Crystal & System & Theory & Force pulling the TiF fragment back toward the surface at 85.65 fs [eV/Å] & Force pulling the TiF fragment back toward the surface at 102.09 fs [eV/Å] & Force pulling the TiF fragment back toward the surface at 121.74 fs [eV/Å] & Force pulling the TiF fragment back toward the surface at 144.2 fs [eV/Å] & Force pulling the TiF fragment back toward the surface at 169.46 fs [eV/Å] \\
\hline
initially bare TiN(100), then modified (added F: 8.4 per nm²) & recoil ejection of TiF from the surface, kick along the outward normal to the group TiF as a whole, which has 5 Ti-N bonds to the surface and whose Ti lies 1.77 Å below the highest atom, 0.71 nm² cell at 0 K, one trajectory after a recoil of 10.97 eV & r²SCAN molecular dynamics & 1.55 & 1.83 & 1.09 & 0.49 & 0.38 \\